First-principles data

- clean Ru(0001) surface, reaction Ru(PhEt)(Et-chd) → Ru(PhEt)* + Et-chd* (Ru(PhEt)(Et-chd) = (1-ethyl-1,4-cyclohexadiene)(ethylbenzene)ruthenium) at a full inhibitor layer of trimethoxy(propyl)silane (bound by Si(nPr)(OMe)3 → SiC6H15O3* + ½ H2; 1.9 per nm²), 1.57 nm² supercell, gas pressure 10 Pa: transition-state theory on optB88-vdW//r²SCAN+rVV10 (remark: not checked against measurements; a by-product's leaving isn't counted; a higher saddle may lie on the way; a spectator ligand has slipped on or left its metal; from a constrained structure, not a true saddle; the inhibitors move aside, over an unknown barrier; the product can fall back, so it assumes a further step that takes 1 s; with estimated vibrations) lg(r_net / s⁻¹) per site, competing pathways excluded, T = 150 °C -25.0, lg(r_net / s⁻¹) per site, competing pathways excluded, T = 250 °C -20.2, lg(r_net / s⁻¹) per site, competing pathways excluded, T = 350 °C -17.0
- amorphous Si3N4 with 4.3 NH2 and 4.3 NH per nm², reaction N-H* + HBpin → N-B(pin)* + H2 (HBpin = pinacolborane), 1.16 nm² cell, gas at 10 Pa: transition-state theory on ωB97M-V//r²SCAN+rVV10 (remark: r2SCAN+rVV10 missed its lab check on sticking probabilities; its edge-sharing tetrahedra may be unusually reactive; one patch of a glass that a learned potential made; the slab has a lower form) lg(r_net / s⁻¹) per site, competing pathways excluded, T = 150 °C -4.3, lg(r_net / s⁻¹) per site, competing pathways excluded, T = 250 °C -3.8, lg(r_net / s⁻¹) per site, competing pathways excluded, T = 350 °C -3.5, lg(r_net / s⁻¹) per site, competing pathways excluded, T = 450 °C -3.2
- a-SiO2 with a surface OH coverage of 4.1 per nm², reaction O-[C3H9Si]* + RuCpEt(CO)2 → O-Ru(C5H5)(CO)2* + [C3H9Si]Et (RuCpEt(CO)2 = dicarbonyl(cyclopentadienyl)(ethyl)ruthenium) at a full inhibitor layer of (dimethylamino)trimethylsilane (bound by SiMe3(NMe2) + H* → SiC3H9* + C2H7N; 2.8 per nm²), 1.45 nm² supercell, gas pressure 10 Pa: transition-state theory on ωB97M-V//r²SCAN+rVV10 (remark: not checked against measurements; from a constrained structure, not a true saddle; one patch of a glass that a learned potential made; the final products' energy is unknown; the slab has a lower form; with estimated vibrations) lg(r_net / s⁻¹) per site, competing pathways excluded, T = 150 °C -38.9, lg(r_net / s⁻¹) per site, competing pathways excluded, T = 250 °C -31.7, lg(r_net / s⁻¹) per site, competing pathways excluded, T = 350 °C -26.8
- TiN (100), bare, reaction Ru(tmm)(CO)3 → Ru(tmm)(CO)2* + CO* (Ru(tmm)(CO)3 = tricarbonyl(trimethylenemethane)ruthenium) at a full inhibitor layer of hexafluoroacetylacetone (enol) (bound by Hhfac → C5HO2F6* + ½ H2; 2.8 per nm²), less one molecule per cell,, 1.78 nm² supercell, gas pressure 10 Pa: transition-state theory on r²SCAN+rVV10 (remark: not checked against measurements; its electronic state is in doubt; the inhibitors move aside, over an unknown barrier; the product can fall back, so it assumes a further step that takes 1 s; with estimated vibrations) lg(r_net / s⁻¹) per site, competing pathways excluded, T = 150 °C -16.9, lg(r_net / s⁻¹) per site, competing pathways excluded, T = 250 °C -16.3, lg(r_net / s⁻¹) per site, competing pathways excluded, T = 350 °C -15.8